Calculated properties

diamond cubic silicon (Fd3̄m), (Au_Si + Cᵢ) complex, charge 0, spin 3/2, about Cs symmetry, nucleus: Si with 3 Si at 2.34 to 2.35 Å and 1 Au at 2.49 Å, 5.06 Å from the atom with the most spin, mean of 2 alike by hybrid DFT (HSE06) (remark: a state with opposed spins is lower; the ground state is unsure) => Voronoi spin population of the atom 0.275 electrons, local s-channel spin population (PAW-sphere projection) 0.017 electrons, p-projected spin magnetization within the atom's PAW sphere 0.101 electrons, d-orbital spin population in the atom's PAW sphere 0.003 electrons